DFT results

[PW6B95-D3(BJ) on a saddle from the learned potential OrbMol-v2] gas-phase ligand exchange MoO2Br2 + Al(N(CH3)2)3 → MoO2(N(CH3)2)Br + Al(N(CH3)2)2Br (remark: not checked against measurements; DFT didn't confirm this saddle): electronic energy of the transition state for step 2 of 2 on the singlet pathway relative to the separated reactants = -108.5 kJ/mol
[r2SCAN-D4 on a saddle from the learned potential OrbMol-v2] gas-phase oxidative-addition pathway from Ru(C₆H₆) + CH₃CH₂I to Ru(C₂H₅)(C₆H₆)I (remark: not checked against measurements; DFT didn't confirm this saddle; backside and radical paths weren't searched): singlet transition-state energy without ZPE relative to the free reactants = -57.1 kJ/mol, transition-state electronic energy relative to the separated reactants (triplet path) = -80.8 kJ/mol
[r2SCAN-D4 on a saddle from the learned potential OrbMol-v2] gas-phase protolysis Ru(C2H5)Cp(CO)2 + HCl → RuCpCl(CO)2 + C2H6 (remark: not checked against measurements; DFT didn't confirm this saddle): electronic energy of the transition state for step 2 of 2 on the singlet pathway relative to the separated reactants = 60.8 kJ/mol
[ωB97M-V on a saddle from the learned potential OrbMol-v2] gas-phase oxidative addition Ru(cymene) + SiH4 → RuH(cymene)(SiH3), cymene: p-cymene (remark: not checked against measurements; DFT didn't confirm this saddle): singlet transition-state energy without ZPE relative to the free reactants = 41.6 kJ/mol
[ωB97M-V on a saddle from the learned potential OrbMol-v2] gas-phase conversion of RhCl₃ to Rh(SiH₃)Cl₂ via silylation by Si₂H₆ with release of SiH₃Cl (remark: not checked against measurements; DFT didn't confirm this saddle; a ground state's spin is unsure): transition-state electronic energy relative to the separated reactants (triplet path) = -59.4 kJ/mol
[PBE0-D3(BJ) on a saddle from the learned potential OrbMol-v2] gas-phase ligand exchange IrCp(CO)2 + Al(CH3)3 → Ir(CH3)(CO)2 + Al(CH3)2Cp (remark: not checked against measurements; DFT didn't confirm this saddle): electronic energy of the transition state for step 2 of 2 on the singlet pathway relative to the separated reactants = -4.8 kJ/mol
[PW6B95-D3(BJ) on a saddle from the learned potential OrbMol-v2] the gas-phase oxygen transfer Ru(C2H5)Cp(CO) + N2O → RuO(C2H5)Cp(CO) + N2 (remark: not checked against measurements; DFT didn't confirm this saddle): transition-state electronic energy relative to the separated reactants (triplet path, step 2 of 2) = 110.8 kJ/mol
[r2SCAN-D4 on a saddle from the learned potential OrbMol-v2] the gas-phase ligand exchange Cu(P(CH3)3)Cp + AlH3 → CuH(P(CH3)3) + AlH2Cp (remark: not checked against measurements; DFT didn't confirm this saddle): electronic energy of the transition state for step 1 of 2 on the singlet pathway relative to the separated reactants = -62.8 kJ/mol